crystal & symmetry & case & functional & remark & surface energy σ [J/m2] & experiment \\
\hline
Sn$_{2}$Pb$_{2}$AuRb$_{2}$Cs & Pmmn & (110) face, another cut & r2SCAN+rVV10 & may be polar & 0.32 & - \\
CrCs$_{10}$As$_{14}$O$_{4}$I$_{2}$ & P1 & (01$\bar{2}$) face, no spin & r2SCAN+rVV10 & perhaps lowered by a distortion & 0.24 & - \\
SbC2N2F5 & Cmcm & (111) surface & r2SCAN+rVV10 & - & 0.12 & - \\
intermetallic Hf$_{3}$Zn$_{11}$ & Immm & (010) face & DFT-r2SCAN & - & 1.41 & - \\
LiK$_{3}$Ge$_{2}$Si$_{2}$ & Pnma & (010) face & DFT-r2SCAN & - & 0.35 & - \\
sodium iron arsenide & P4/nmm & (001) face & DFT-r2SCAN & - & 0.28 & - \\
intermetallic TiW$_{2}$Fe & Fm$\bar{3}$m & (331) face & DFT-r2SCAN & - & 2.74 & - \\
Zr3O & Cmmm & (021) surface & DFT-r2SCAN & - & 1.90 & - \\
PbNiO3 & Fd-3m & (111) surface & DFT-r2SCAN & perhaps lowered by a distortion & 0.45 & - \\
intermetallic MoRu$_{3}$ & P$\bar{6}$m2 & (20$\bar{2}$1) face & DFT-r2SCAN & - & 2.95 & - \\
tungsten molybdenum rhenium carbide WMoRe$_{4}$C$_{4}$ & P$\bar{6}$m2 & (10$\bar{1}$3) face & DFT-r2SCAN & - & 3.79 & - \\
bcc Fe & Im-3m & (111) surface & DFT-r2SCAN & - & 2.76 & Fe (Im-3m): mean surface energy 1.95 J/m² (in ultra high vacuum or helium) \\
Mn$_{6}$Ba$_{2}$Li$_{2}$P$_{4}$OSe$_{2}$ & I4/mmm & (118) face & DFT-r2SCAN & perhaps lowered by a distortion & 0.90 & - \\
titanium molybdenum carbide Ti$_{2}$MoC$_{3}$ & Pnma & (010) face & DFT-r2SCAN & - & 1.44 & - \\
intermetallic Lu$_{2}$WRu$_{6}$Sn$_{3}$ & Immm & (010) face & DFT-r2SCAN & - & 1.65 & - \\
beryllium zinc phosphide Be$_{3}$Zn$_{3}$P$_{4}$ & Pmm2 & (010) face & DFT-r2SCAN & - & 0.66 & - \\
potassium neodymium tetraphosphate & P2$_{1}$ & (010) face & DFT-r2SCAN & perhaps lowered by a distortion & 0.85 & - \\
Co$_{6}$Mn$_{4}$CrVB$_{6}$ & Pmm2 & (100) face & DFT-r2SCAN & - & 2.88 & - \\
Be4As2S & P-4m2 & (102) surface & r2SCAN+rVV10 & - & 0.71 & - \\
o-phosphorus pentoxide & - & (010) face & r2SCAN+rVV10 & - & 1.04 & - \\
(011̄2)-oriented rhombohedral Co₃AlTiO₈ surface & R3̄m & non-spin-polarized & DFT-r2SCAN & may be polar & 1.54 & - \\
KTcO$_{5}$As & C2/c & (10$\bar{1}$) face & DFT-r2SCAN & - & 0.56 & - \\
lanthanum palladium silicide La$_{2}$Pd$_{12}$Si$_{7}$ & P$\bar{3}$ & (0001) face & DFT-r2SCAN & - & 1.44 & - \\
gallium bismuth arsenide Ga$_{4}$Bi$_{3}$As & P$\bar{4}$3m & (211) face & r2SCAN+rVV10 & - & 0.67 & - \\